First-principles data

Task: estimate the HSE06 + SOC result for the Zn0.8125Mg0.1875Se0.5625Te0.4375–MgSe0.6875S0.3125 heterointerface (substrate: InP(001)).
Answer: band offset CBM(MgS0.3125Se0.6875) − CBM(Zn0.8125Mg0.1875Se0.5625Te0.4375) 0.194 eV, band offset VBM(Zn0.8125Mg0.1875Se0.5625Te0.4375) − VBM(MgS0.3125Se0.6875) 1.389 eV, computed bandgap of Zn0.8125Mg0.1875Se0.5625Te0.4375 2.070 eV and computed bandgap of MgSe0.6875S0.3125 3.653 eV